First-principles data

r²SCAN run on Nb on Hf's site in amorphous Hf41Si11N48, mean over sites (remark: not checked against measurements; a learned potential made the glass; sites were chosen for an easy hop of the host's atom) finished: binding energy of the solute–V_Hf pair at neighbouring sites (positive = bound) = -0.31 eV